Calculations on CuSrI₃ (I4̄m2, tetragonal) with HSE06 yield an enthalpy of formation of -1.18 eV/atom.
Calculations on AlBiTe (R3̄m, rhombohedral) with r²SCAN+D4 yield a net magnetic moment μ of 0.00 Bohr magnetons per atom.